Computed values

compound; space group; theory; remark; formation energy [eV per atom]
YSc2N3; Immm; GGA-PBEsol; doubtful: it includes the strain energy of another functional's geometry; -1.98
Al6WTa; P4/mmm; r2SCAN+SOC; -; -0.24
CdNa2Se2O6; R-3m; GGA-PBEsol; doubtful: it includes the strain energy of another functional's geometry; -1.24
SnPdSe; P2_13; RPBE; doubtful: it includes the strain energy of another functional's geometry; -0.40
Ge3SnC4; P3m1; GGA-PBEsol; doubtful: it includes the strain energy of another functional's geometry; 1.09
PtCdCl6; R-3m; PET-OMat-S (machine-learned potential); doubtful: it includes the strain energy of another functional's geometry; -0.87
ReW3S5Se3; P3m1; PBE+D3(BJ); -; -0.66
CoPt3Ni2; P2/m; r²SCAN; doubtful: it includes the strain energy of another functional's geometry; -0.14
AuAg2NiIn; R3m; r²SCAN; -; 0.10
NbTiN2; Pmm2; rev-vdW-DF2; -; -1.48
magnesium tin nitride; R3m; GGA-PBE; -; -0.22
tetradymite-type Sb2SeTe2; -; LDA; -; -0.20